Simulation summary

Compound & Symmetry & Theory & Result \\
\hline
Sr$_{4}$Ca$_{2}$Hf$_{3}$O$_{10}$S$_{2}$ & P2$_{1}$/c & r²SCAN & modulus of rigidity (G) 64 GPa; elastic modulus (E) 161 GPa \\
ordered Sn$_{0.5}$Ge$_{0.5}$O$_{2}$ & P2/c & r²SCAN & D$_{calc}$ 6.75 g/cm³; cohesion energy 4.85 eV per atom \\